HSE predicts that CuPt-ordered GaAlAs₂ has a calculated VBM–CBM gap of 1.77 eV.

the study of a defect (r2SCAN+rVV10, against HSE06's band edges) predicts that the point defect Ge_{Sb} in Cd₂Sn₂SbAs₃ in C2, no. 5 has an E_f(defect) at E_F = (E_V + E_C)/2 for the most favorable chemical potentials of 0.83 eV and a ΔH_f of the defect at E_F = E_VBM + E_g/2 on its energetically preferred site, in its most favorable growth limit of 0.83 eV.

the study of adsorption in HSE06+D4 (starting from r2SCAN's structures) predicts that the (112) ZrIr₂Si₂ surface in I4/mmm, no. 139 has a HSE06+D4 adsorption energy of hydrogen of -0.827 eV.

r2SCAN+rVV10 predicts that the (010) Zn₂GaBi₅ surface in Cm, no. 8 has an E_surf of 0.42 J/m^2.

r²SCAN predicts that the (021) Sr₃Pt₂Ga surface in Cmcm, no. 63 has a vacuum work function of 2.62 eV.

r2SCAN+rVV10 predicts that CuAlGeS₄ in I4̄, no. 82 has a rigidity modulus of 31 GPa and a modulus of elasticity in tension of 79 GPa.

r2SCAN+D4 predicts that the (011̄5) rhombohedral antimony triselenide surface has an E_surf of 0.27 J/m^2.

vdW-DF3-opt2 predicts that TiNbTe₄ in P2/m, no. 10 has a ρ of 6.88 g/cm³, an E_compound − E_competing phases of 29 meV atom⁻¹ and a total density of states (TDOS) at E_F of 0.66 per eV per atom.

r2SCAN+rVV10 predicts that Ca₂SeS in P4̄m2, no. 115 has a heat of formation of -2.06 eV/atom.

r2SCAN+rVV10 predicts that PmAgBi₂ in P4/nmm, no. 129 has a bulk modulus K of 66 GPa.

r²SCAN gives TiMo₄ in R3̄m, no. 166 a bulk modulus K of 239 GPa.

r2SCAN+rVV10 predicts that K₂SnSe₃ in P1̄, no. 2 has a total magnetic moment per atom of 0.00 μB per atom.

r2SCAN+rVV10 predicts that Mn₂NbS₆ in R3̄, no. 148 has a ρ of 3.93 g/cm³, an E_compound − E_competing phases of 74 meV atom⁻¹, a cohesive energy (E_coh) of 4.45 eV/atom and a total density of states (TDOS) at E_F of 0.35 per eV per atom.

r²SCAN gives Ti3SiC in Pm-3m a rigidity modulus of 41.3 GPa and a modulus of elasticity in tension of 115 GPa.

r²SCAN gives SrAu₅Cd in I4̄m2, no. 119 a total magnetic moment per atom of 0.00 μB per atom.

r²SCAN gives Ho₃GaSe₂ in Immm, no. 71 (remark: 4f moments left out) a total magnetic moment per atom of 0.00 μB per atom.

r²SCAN predicts that stillwellite-type LaSiBO₅ in P3₁, no. 144 has a bulk modulus K of 149 GPa.

r2SCAN+U predicts that the (103̄) Na₂Ni₃O₅ surface in P1̄, no. 2 has an E_ads(H) on an anion of -1.44 eV.

r²SCAN gives interstitial Se in IrGe in Pnma a change in the cell's net magnetic moment due to a single selenium interstitial of 0.00 Bohr magnetons.

r²SCAN gives Rb₂B₂Se₇ in C2/c, no. 15 a heat of formation of -0.62 eV/atom.

r²SCAN gives La₄IrO₇ in C2/m, no. 12 a bulk modulus K of 126 GPa.

r²SCAN gives La₂Pt₃Si in R3̄m, no. 166 a ρ of 12.66 g/cm³, an E_compound − E_competing phases of 155 meV atom⁻¹, a cohesive energy (E_coh) of 6.02 eV/atom and a total density of states (TDOS) at E_F of 0.53 per eV per atom.

r²SCAN predicts that the (221) Pd₅Cd₃ surface in Cmmm, no. 65 has a r2SCAN-calculated hydrogen adsorption energy ΔE_H of -0.60 eV, a r2SCAN-calculated sulfur adsorption energy ΔE_S of -1.371 eV and a difference in adsorption energies (H minus S) at the r²SCAN level of 0.77 eV.

r2SCAN+U gives KNa₂CrO₄ in I4̄2m, no. 121 a volume of 14.8 Å3/atom.